tetragonal hafnium orthosilicate (I41/amd, tetragonal), hydrogen hopping between interstitial positions, path: the lowest for long-range travel along one line, charge +1 / GGA-PBEsol (remark: not checked against measurements) / lowest eigenvalue of the saddle-point elastic dipole tensor relative to the orientation-averaged ground state (positive for lattice expansion) -0.9 eV / middle eigenvalue of ΔP = P_saddle − ⟨P_ground state⟩, with ⟨ ⟩ the average over orientations (positive for lattice expansion) -0.1 eV / maximum eigenvalue of the elastic dipole difference P_saddle − ⟨P_gs⟩, with ⟨ ⟩ the average over orientations (positive = expansive) 2.1 eV
freestanding ZrO2 membrane with (001) faces and 6 cation layers, derived from the polar oIII polymorph (Pca2_1), polar axis: c, cell area: 27 Å², HF uptake: 1 per face per cell, face labels: as-cut polarization / r2SCAN on r2SCAN+rVV10 geometries (remark: not checked against measurements; the film left that phase as it relaxed, and what it became depends on the search; rough, as the bare film leaves this phase) / ΔE per adsorbed HF with respect to the clean film (negative when adsorption is favored) -2.613 eV
reaction Rh(acac)(cod)* + O* → Rh(acac)* + cyclo[CH(O)CH2CH2CHCHCH2CH2CH]* on Rh(211), acac: acetylacetonate, cod: 1,5-cyclooctadiene / optB88-vdW//rev-vdW-DF2 (remark: this method puts whole depositions too far uphill) / reaction energy at infinite separation of the adsorbed species -0.24 eV
WF6 adsorbed on amorphous Si3N4 with 4.3 NH2 and 4.3 NH per nm², coverage 0.86 per nm², intact / ωB97M-V//r2SCAN+rVV10 (remark: not checked against measurements; partly dissociated, with a bond stretched by over 18%; one small patch, and a learned potential made the glass; the surface is metastable, as it has a lower form) / adsorption energy, defined as E(adsorbate/surface) − E(surface) − E(free adsorbate) -1.33 eV
SiCl2N(CH3)2 on Co/Si-terminated CoSi2(110) / optB88-vdW//rev-vdW-DF2 (remark: the same calculation in rev-vdW-DF2 missed its lab check) / ΔE_f (references: CH4(g), NH3(g), SiH4(g), HCl(g), H2(g)) -1.80 eV
TiO2(101) (anatase, clean surface), Cl atom (bonded to Mo, and to Ti of the surface) of intact adsorbed MoO2Cl2, surface concentration Γ = 0.86 nm⁻² / HSE06 ΔSCF on r2SCAN+rVV10 geometries (remark: not checked against measurements; partly dissociated, with a bond stretched by over 18%) / chemical shift ΔE_b of the chlorine 2p3/2 binding energy relative to chlorine bonded to molybdenum in MoO2Cl2 vapour -2.80 eV
monoclinic CuAl (C2/m, monoclinic), off-center F_Al, Al site, Wyckoff position 4i, nearest neighbor Cu at 2.50 Å, β = 125° / r2SCAN meta-GGA / ΔV_rel, 240-site supercell 2.7 Å³ / shortest defect–Al distance 1.75 Å / off-centre displacement of the F defect atom from its site 1.33 Å / QTAIM charge of the F defect atom -0.92 e
zinc-blende GeSi (F-43m), interstitial Li, ordered model, charge +1, no free-carrier scattering, 1e20 defects/cm³ / PBEsol (partly with r2SCAN force constants) + T-matrix and Boltzmann transport (remark: the same calculation in r2SCAN missed its lab check on dopants that give free carriers; the real, disordered material conducts heat much less well) / 200 K lattice thermal conductivity 139 W/(m K) / 400 K lattice thermal conductivity 67.8 W/(m K) / 600 K lattice thermal conductivity 43.9 W/(m K)
oxygen interstitial (O_i) in a-In-Ga-Zn-O with In:Ga:Zn = 3:1:1, O_a–O_b peroxo species when q = 0, r(O_a–Ga) = 2.08 Å, r(O_a–In) = 2.11 Å, r(O_b–In) = 2.18, 2.24, 2.43 Å / HSE06 (relaxed in HSE06) (remark: a learned potential made the glass; not checked against measurements, and a related check on crystals missed; one site in one model; a lower form of another sort isn't counted) / effective U of the defect -0.48 eV
wurtzite ZnO (P63mc), vacancy of O next to interstitial H, net spin 0 μB at charge +3 and 1 μB at charge +2, in a metastable form at charge +2 / r2SCAN meta-GGA (remark: one charge is never the lowest (negative U); the pair isn't bound at some charges; from an extrapolated curve; such values missed their lab check) / Franck–Condon shift d_FC in charge state +2, from the geometry of charge state +3 0.70 eV / Huang–Rhys factor S for relaxation in charge state +2 from the geometry of charge state +3 43
InGaZnO4 (amorphous, low density, 4.75 g/cm³), In atom (bonded to 6 O; 3.56 Å from the defect) at an O vacancy (charge +2; the missing O was bonded to 3 In and 1 Ga; nearest metals In at 2.0 Å, Ga at 2.2 Å, In at 2.4 Å, In at 2.8 Å and Zn at 3.5 Å) / r2SCAN meta-GGA (remark: not checked against measurements; a learned potential made the glass; without the cell's charged background, about 0.2 eV higher per unit of positive charge; with the core hole its sign may differ) / initial-state ΔBE(In 1s) vs. the In mean in the defect-free film 0.40 eV / In 1s binding energy shift in the initial-state approximation, relative to the same atom without the defect 0.02 eV
diamond cubic Si (Fd-3m), Ag on Si's site next to interstitial H, charge +1, spin 1/2, about C1 symmetry, nucleus: Si with 3 Si at 2.31 to 2.38 Å and 1 Ag at 2.40 Å, 4.16 Å from the atom with the most spin / PBEsol on HSE06 geometries / local spin population from Voronoi analysis 0.080 electrons